formula  space group  theory  remark  E$_f$ [eV atom⁻¹]
N$_6$Nb$_5$Ta  Cm, No. 8  SCAN  doubtful: it includes the strain energy of another functional's geometry  -1.31
CsCl-type TiZn  -  SevenNet-l3i5 (machine-learned potential)  -  -0.21
BaCPd$_2$Se  P4mm, No. 99  SCAN  doubtful: it includes the strain energy of another functional's geometry  -0.24
CdSb$_2$Sn  R3m, No. 160  RPBE  doubtful: it includes the strain energy of another functional's geometry  -0.01
ordered AlSe$_{0.75}$S$_{0.25}$  P3m1, No. 156  PBE+D3(BJ)  -  -0.71
CuO$_5$Zn$_4$  Imm2, No. 44  MACE-MPA-0 (machine-learned potential)  -  -1.34
Cd2SeTe  R3m  MS2  -  -0.47
InN$_4$Y$_3$  R-3m, No. 166  WC  -  -1.59